Computed values

1. lithium tetrafluoroaluminate (LiAlF₄) in C2/c, monoclinic: r2SCAN formation energy per atom -3.6 eV atom⁻¹
2. magnesium orthotellurate (Mg₃TeO₆) in R3, rhombohedral: HSE06 volume per atom 11 Å^3/atom